Hf2ZrGeO8 (space group P2/m), (001)-plane biaxial strain: -1.5%, cell clamped out of plane
functional: r2SCAN meta-GGA
hole mass (harmonic mean over directions): 1.893 m_e
energy relative to the unstrained cell: 9.604 meV/atom
mean in-plane stress, positive in tension: -8.466 GPa

Pd2GeSi (space group Pmc2_1), [001], [100] shear strain component = +3.6%
functional: DFT (PBEsol)
density of states within about 0.2 eV of the Fermi level: 0.284 states/eV per atom
energy relative to the unstrained cell: 5.181 meV/atom
shear stress: 3.023 GPa

ScInO3 (space group R32)
functional: r2SCAN+rVV10
remark: doubtful: it includes the strain energy of another functional's geometry
formation energy: -2.90 eV per atom

Au2AgSn (space group P-6m2)
functional: r2SCAN meta-GGA
density of states within about 0.2 eV of the Fermi level: 0.488 states/eV per atom
mean Fermi velocity: 7.991 10⁵ m/s